Computed values

With r²SCAN, we obtain for Hf3NiSb7 (Pnma) a Hf 5d projected DOS at the Fermi level (states/eV per Hf atom) of 0.40, a Ni 3d projected DOS at the Fermi level (states/eV per Ni atom) of 0.20, a Sb 5s projected DOS at the Fermi level (states/eV per Sb atom) of 0.018 and a Sb 5p projected DOS at the Fermi level (states/eV per Sb atom) of 0.18.

With r²SCAN, we obtain for SrZn2GaSn (I4mm, No. 107) a Sr 4d projected DOS at the Fermi level (states/eV per Sr atom) of 0.27, a Zn 3d projected DOS at the Fermi level (states/eV per Zn atom) of 0.009, a Ga 4s projected DOS at the Fermi level (states/eV per Ga atom) of 0.024, a Ga 4p projected DOS at the Fermi level (states/eV per Ga atom) of 0.33, a Sn 5s projected DOS at the Fermi level (states/eV per Sn atom) of 0.018 and a Sn 5p projected DOS at the Fermi level (states/eV per Sn atom) of 0.31.

Calculations on Ag5Si2S7 (Cc, No. 9) with r²SCAN yield an Ag 4d projected DOS at the Fermi level (states/eV per Ag atom) of 0.58, a Si 3p projected DOS at the Fermi level (states/eV per Si atom) of 0.054 and a S 3p projected DOS at the Fermi level (states/eV per S atom) of 0.95.

Calculations on Zr3Mn2Pd (P4/mmm, No. 123) with r²SCAN yield a Zr 4d projected DOS at the Fermi level (states/eV per Zr atom) of 0.79, a Mn 3d projected DOS at the Fermi level (states/eV per Mn atom) of 0.50 and a Pd 4d projected DOS at the Fermi level (states/eV per Pd atom) of 0.19.